Calculated properties

When substitutional Ta on the Zr site (next to 1 B and 5 N) in Zr₅BN₄ (space group I4/m, #87) (1 in 15) is calculated with hybrid DFT (HSE06), the N(E) within ~0.4 eV of EF is 0.239 states/eV per atom. When Zr₆Ru₂Li₃Zn (space group I4mm, #107) is calculated with r2SCAN+SOC, the N(E) within ~0.4 eV of EF is 0.850 states/eV per atom and the energy of mixing ΔE_mix (reference states: Zr₃RuZn₂ and Zr₃RuLi₂, both in space group P4/mmm) is -18.43 meV per atom. When a neutral Sb vacancy in Ti₄AuSbN₂ (space group P6̄m2, #187) (32-atom cell) is calculated with DFT-PBEsol, the N(E) within ~0.4 eV of EF is 0.677 states/eV per atom. When Ru₈PtRh₃ (space group P1, #1) (close pair) is calculated with r2SCAN+SOC, the N(E) within ~0.4 eV of EF is 0.968 states/eV per atom. We ran DFT (LDA) on perovskite Ti₃AlC and found that its N(E) within ~0.4 eV of EF is 0.689 states/eV per atom. We ran r2SCAN+D3(BJ) on YSc₄ (space group C2/m, #12) and found that its N(E) within ~0.4 eV of EF is 1.724 states/eV per atom. When a neutral S vacancy (next to 3 Mo and 1 Y) in Chevrel-phase YMo₆S₈ (space group R3̄, #148) (30-atom cell) is calculated with HSE12s, the N(E) within ~0.4 eV of EF is 0.218 states/eV per atom. We ran AM05 on a neutral native Si interstitial in Ge₁₀SiC (space group Cm, #8) (36-atom cell) and found that its N(E) within ~0.4 eV of EF is 0.075 states/eV per atom. When IrRu8 (space group I4/mmm) is calculated with DFT-PBEsol, the N(E) within ~0.4 eV of EF is 1.014 states/eV per atom. We ran WC on a neutral Mg vacancy (site 1 of 5) in Mg14InSn (space group P4/mmm) (32-atom cell) (remark: doubtful) and found that its N(E) within ~0.4 eV of EF is 0.391 states/eV per atom. When CuGa₂Te₄ (space group P4̄2m, #111) is calculated with DFT (LDA), the N(E) within ~0.4 eV of EF is 0.436 states/eV per atom. We ran DFT (r2SCAN) on substitutional Mn on the Mo site in V₆WMo (space group Amm2, #38) (1 in 4) and found that its N(E) within ~0.4 eV of EF is 1.199 states/eV per atom. We ran r2SCAN+D3(BJ) on HfZrSe₂Te₂ (space group C2/m, #12) and found that its N(E) within ~0.4 eV of EF is 0.229 states/eV per atom. When Ni₆BSn₂ (space group Fm3̄m, #225) is calculated with DFT (r2SCAN), the N(E) within ~0.4 eV of EF is 0.566 states/eV per atom. When Zr₂Ta₃C₅ (space group R3̄m, #166) is calculated with hybrid DFT (HSE06), the N(E) within ~0.4 eV of EF is 0.226 states/eV per atom. We ran HSE12 on Sn substituting for Ge in BaIn4Ge2 (space group P42/mnm) (1 in 8) and found that its N(E) within ~0.4 eV of EF is 0.397 states/eV per atom. We ran DFT (r2SCAN) on a neutral Zn vacancy (site 1 of 3) in Zr₂Zn₃Ga₃ (space group Pmmm, #47) (32-atom cell) and found that its N(E) within ~0.4 eV of EF is 0.301 states/eV per atom. We ran mBEEF on ZrNi₂Si₂ (space group P4/nmm, #129) and found that its N(E) within ~0.4 eV of EF is 0.453 states/eV per atom. When MoAl₅ (space group P6₃22, #182) is calculated with v2-sregTM, the N(E) within ~0.4 eV of EF is 0.189 states/eV per atom. We ran r2SCAN+D3(BJ) on PtPd3Te4Se4 (space group Cm) and found that its N(E) within ~0.4 eV of EF is 0.401 states/eV per atom and its energy of mixing ΔE_mix (reference states: PtPd₃Te₈ and PtPd₃Se₈, both in space group C2/m) is -0.184 meV per atom. We ran hybrid DFT (HSE06) on substitutional Ni on the Co site (site 2 of 3) in NbCo₅Al₄ (space group P4/mmm, #123) (1 in 20) and found that its N(E) within ~0.4 eV of EF is 0.197 states/eV per atom. We ran BLYP on a neutral Cr vacancy in TiCrC (space group R3m, #160) (36-atom cell) and found that its N(E) within ~0.4 eV of EF is 0.816 states/eV per atom. We ran DFT-PBEsol on substitutional As on the Al site in Heusler NbRu₂Al (1 in 8) and found that its N(E) within ~0.4 eV of EF is 0.505 states/eV per atom. When ScMo₂Al₃In (space group Fmm2, #42) is calculated with DFT-PBEsol, the N(E) within ~0.4 eV of EF is 0.507 states/eV per atom, the Hill shear modulus is 81.82 GPa, the VRH-averaged elastic modulus E is 205.0 GPa, the frequency of the highest optical mode at Γ in the computed cell is 385.8 1/cm, the energy of mixing ΔE_mix (reference states: ScMo₂Al₄ and ScMo₂In₄, both in space group I4/mmm) is 15.58 meV per atom and the Poisson's ratio (Hill) is 0.253.